| Formula | Case | Theory | Remark | Atoms-in-molecules (AIM) charge on C in the ground state [e] | q_Bader(C) with the core hole (hole charge included) [e] | Core-hole-induced increase in the adsorbate's Bader electron count (overestimates CT) |
|---|---|---|---|---|---|---|
| (101) face of alpha-cristobalite SiO₂ with 2.4 O-bound trimethylsilyl groups and 2.4 OH groups per square nanometre | C atom (in C3H6O2; bonded to 3 H and C) of reacted EtCOOH (turned into C4H9O2 (with CH3 from the slab, on Si)), surface coverage 0.61 nm⁻² | r2SCAN on r2SCAN+rVV10 geometries | one of several forms of this termination; other products may be lower | 0.01 | -1.12 | 0.12 |